Calculated properties

crystal	space group	case	method	WF [eV]
GeIrTa(110) surface	F-43m, cubic	slab thickness = 6.3 Å	SG4	4.33